1. a-InGaZnO₄ at a low density of 5.53 g/cm³, Ga atom (bonded to 4 O; 2.50 Å from the defect) at interstitial H (charge +1; as a hydroxyl; nearest metals Zn at 2.3 Å, Ga at 2.5 Å, In at 2.6 Å, Zn at 2.8 Å and In at 2.9 Å): LAK on r²SCAN geometries (remark: such values missed their lab check; a learned potential made the glass) quadrupole coupling C_Q of ⁷¹Ga 7.1 MHz